First-principles data

Q: What does ωB97X-D3(BJ) give for gaseous Al(O2CH)⁺ (doublet, cation of: (formato)aluminium)?
A: The aluminum–oxygen distance (centre to ligand) is 1.851 angstrom and the O-Al-O bond angle is 72 degrees.

Task: estimate the ωB97M-V/SMD//B3LYP-D4 result for the GaCl2(H2O)-PH2 + H2O2 reaction in water (Ga–P bond oxidation, cluster model of GaP) (1 M etchant, +3 explicit H2O, multi-step oxidation) (remark: this method missed its lab check; the change with temperature is unreliable; B3LYP-D4 and ωB97M-V disagree, so the saddle may be misplaced; probably too high, as this functional overestimates saddles with a long O-O bond; the metal has fewer neighbors than in many solids, so may react far more easily than its film; the metal may hold too few waters; ωB97M-V's barriers on metals are below measured ones).
Answer: maximum Gibbs energy rise from the reactants or any minimum to a later transition state at 80 °C 119.8 kJ mol⁻¹ and log10(k_Eyring/s⁻¹) per bond at 80 °C with 1 mol/L etchant -4.9

Q: What does r2SCAN give for an O atom (bonded to 3 In and 2 Zn; to 2 In and 2 Zn without the defect; 2.93 Å from the defect) at an O vacancy (charge 0; the missing O was bonded to 1 In and 3 Zn; nearest metals Zn at 1.4 Å, Zn at 1.8 Å, In at 2.0 Å, Zn at 2.5 Å and Zn at 3.1 Å) in In-Zn-O in the amorphous phase (In:Zn at. ratio 1:3) (remark: such values missed their lab check; a learned potential made the glass; the structure isn't a minimum in HSE06)?
A: The nuclear quadrupole coupling constant C_Q of ¹⁷O is 2.00 MHz and the EFG tensor asymmetry is 0.53.

Task: estimate the HSE06-D3(BJ)//r²SCAN+rVV10 result for the reaction N-H* + HfCp(NMe2)3 → N-Hf(NMe2)3* + CpH (HfCp(NMe2)3 = (cyclopentadienyl)tris(dimethylamido)hafnium) on (3 NH2 + 1 NH3) per 4 top Al atoms on AlN(0001) (A = 1.00 nm² per cell) (remark: not checked against measurements; other bonds change too; the gaseous product is hardly bound there; the polar slab has an unscreened field).
Answer: energy of the adsorbed products relative to the separated reactants 0.56 eV